{"compound": "adsorbed CO on the NH-terminated TiN(111) surface, with NH groups occupying all of the next N positions", "system": "not dissociated, surface concentration 1.08E14 cm-2", "method": "RPBE", "remark": "an idealized termination; a bond of the surface opens", "shortest bond from adsorbate C to surface N [Å]": 1.22}